Simulation summary

Within HSE06, orthorhombic BiZn$_{2}$O$_{6}$P in Pnma, orthorhombic is found to have a computed band gap of 4.55 eV.

orthorhombic Cu$_{3}$SrO$_{4}$ in Pmmm, orthorhombic was studied in rev-vdW-DF2, where its computed band gap equals 0.00 eV.

trigonal WCdBa$_{2}$O$_{6}$ in P$\bar{3}$m1, trigonal was studied in HSE06, where its computed band gap equals 4.34 eV.

cubic GaIrSi in F$\bar{4}$3m, cubic was studied in PBEsol, where its computed band gap equals 0.00 eV.

Within r2SCAN+rVV10, half-Heusler BiPdSc is found to have a computed band gap of 0.24 eV.

Ni3Sn-type AlLa$_{3}$ was studied in r2SCAN, where its computed band gap equals 0.00 eV. Measurements on it find a band gap of 0 eV (a metal, no gap).

BiSbF6 in Pm was studied in HSE06, where its computed band gap equals 5.89 eV.

TaSbO4 in C2/c was studied in HSE06, where its computed band gap equals 3.73 eV. In experiments on TaSbO4 (phase not stated), the band gap is 3.7 eV (powder).